Computed values

| compound | symmetry | case | functional | minimum direct energy gap Eg from HSE06-based G₀W₀ [eV] | smallest vertical gap relative to the band gap Eg, both from HSE06-based G₀W₀ [eV] |
|---|---|---|---|---|---|
| Ag2HgSiSe4 | I-42m | start: HSE06 | G0W0@HSE06 | 1.26 | 0.05 |